Computed values

When rhombohedral Li1 Na1 O6 Te1 Ti1 (R3, rhombohedral) is calculated with RPA@r2SCAN, the E_f is -2.13 eV atom⁻¹.